Simulation summary

Ba₆Na₁₆N (space group No. 229), neutral v_Na (8-fold site), 46-atom cell | r2SCAN | average DOS within approximately ±0.4 eV of the Fermi level 0.758 states/eV per atom
Cs2NaCrF6 (space group Fm-3m), (110) surface, 6.1 Å film | LDA+U | calculated electronic band gap 3.26 eV